Computed values

α-cristobalite SiO2(101) surface with 4.9 single silanol groups per nm², band of the Si-O stretch of OH bonded to Si (mixed with the bend of OH bonded to Si; motion of the slab's own bonds; the lower in wavenumber of 2 such; one mode per cell) at the reacting site before the step O-MoCl4* + H2O → O-MoCl3(OH)* + HCl (earlier: MoCl5 binds at O-H and loses Cl as HCl), 1.6 nm² surface cell | r2SCAN+rVV10 | mean bond length ⟨r⟩ of the stretching bonds: 1.628 Å | bond-projected interatomic force constant in Cartesian coordinates: 26.4 eV/Å² | assigned motion's contribution to the vibrational band: 58 %